DFT (r2SCAN) run on Fe5Ni3 (space group P4/mmm, No. 123) finished: magnetic moment = 2.01 μB per atom; vs measured: Fe0.625Ni0.375 (alloy): saturation moment per atom = 1.914 μB (2 K, mean moment, mainly fcc)
DFT (r2SCAN) run on TlSc4Se3 (space group R-3m) finished: magnetic moment = 0.00 μB per atom
DFT (r2SCAN) run on ZnAlSbS (space group R3m, No. 160) finished: magnetic moment = 0.00 μB per atom
r2SCAN+D4 run on GeSe (space group Cmcm, No. 63) finished: magnetic moment = 0.00 μB per atom
r2SCANh run on alpha-NaFeO2-type SrHfN2 (space group R-3m) finished: magnetic moment = 0.00 μB per atom
DFT (r2SCAN) run on ZrNb5C6 (space group C2/m, No. 12) finished: magnetic moment = 0.00 μB per atom
DFT (r2SCAN) run on Sr2Cu3Sn5 (space group Ibam, No. 72) finished: magnetic moment = 0.00 μB per atom
r2SCAN+rVV10 run on SrLa2WO7 (space group P21/c, No. 14) finished: magnetic moment = 0.00 μB per atom
DFT (r2SCAN) run on perovskite GdMnO3 finished: magnetic moment = 0.60 μB per atom
DFT (r2SCAN) run on Hf2TcGa2 (space group P4/mbm, No. 127) finished: magnetic moment = 0.00 μB per atom
DFT (r2SCAN) run on Zr6Ti12O (space group R-3m, No. 166) finished: magnetic moment = 0.00 μB per atom
r2SCAN0 run on orthorhombic perovskite SrZrO3 (space group Pnma, No. 62) finished: magnetic moment = 0.00 μB per atom
r2SCAN+rVV10 run on ordered SbTe0.5Se2.5 (space group Cmcm, No. 63) finished: magnetic moment = 0.00 μB per atom
DFT (r2SCAN) run on Ag26CuF27 (space group Fm-3m, No. 225) (remark: the magnetic order is undecided) finished: magnetic moment = 0.02 μB per atom
r2SCANh run on LaSc15Mo8O48 (space group Fmm2, No. 42) finished: magnetic moment = 0.00 μB per atom
HSEsol run on Bi3PdTa12O36 (space group P1) (remark: the magnetic order is undecided) finished: magnetic moment = 0.02 μB per atom
DFT (r2SCAN) run on YCu2Ga2 (space group I4/mmm, No. 139) finished: magnetic moment = 0.00 μB per atom
r2SCAN+rVV10 run on ScGeSe3 (space group R-3, No. 148) finished: magnetic moment = 0.00 μB per atom
HSEsol run on In31PSe32S16 (space group Cm, No. 8) finished: magnetic moment = 0.00 μB per atom
hybrid DFT (HSE06) run on CaIn2P2 (space group P63/mmc, No. 194) finished: magnetic moment = 0.00 μB per atom
r2SCAN+rVV10 run on K6HgCl8 (space group Fm-3m, No. 225) finished: magnetic moment = 0.00 μB per atom
DFT (r2SCAN) run on BaTa2O6 (space group Imma, No. 74) finished: magnetic moment = 0.00 μB per atom
DFT (r2SCAN) run on pseudobrookite-type Sc2TiO5 finished: magnetic moment = 0.00 μB per atom
r2SCAN+rVV10 run on ZnGa2TiN4 (space group I-42m, No. 121) finished: magnetic moment = 0.00 μB per atom
r2SCANh run on Ba2Ge2Se5 (space group Pnma, No. 62) finished: magnetic moment = 0.00 μB per atom
DFT (r2SCAN) run on Mg2HfS4 (space group Pnma, No. 62) finished: magnetic moment = 0.00 μB per atom
hybrid DFT (HSE06) run on Ba3Sc(CO3)F7 (space group Cmcm, No. 63) finished: magnetic moment = 0.00 μB per atom
r2SCAN+rVV10 run on TiSn2O4 (space group P42/mbc, No. 135) finished: magnetic moment = 0.00 μB per atom
r2SCAN+rVV10 run on Ca3PbSe4 (space group R-3m, No. 166) finished: magnetic moment = 0.00 μB per atom
DFT (r2SCAN) run on Fe5Ga2Si (space group P4/mmm) finished: magnetic moment = 1.46 μB per atom
DFT (r2SCAN) run on Cu3FeS4 (space group P3m1, No. 156) finished: magnetic moment = 0.00 μB per atom
DFT (r2SCAN) run on kesterite CuZn2InS4 finished: magnetic moment = 0.00 μB per atom